Computed values

crystal, symmetry, functional, remark, result
Mg2La2Sb2O, I4/mmm, DFT-HSE06, -, C33 145.0 GPa; C44 36.13 GPa; Hill-averaged Poisson ratio 0.246; isotropic aggregate VP 4.701 km s⁻¹; transverse acoustic velocity vT in polycrystalline form 2.730 km s⁻¹; Debye characteristic temperature from elastic data 316.0 K
Ti2V4MoWGe4, Cm, AM05, -, density of states within about 0.4 eV of the Fermi energy 0.711 states/eV per atom
Ru3Cu2Co7, P3m1, PET-OMat-S (machine-learned potential), -, cell volume per atom 12.0 Å³ per atom
Ag2S3, Fdd2, DFT (LDA), doubtful: it relaxed to a cell whose proportions differ from the given one's by over 8%, cell volume per atom 20.1 Å³ per atom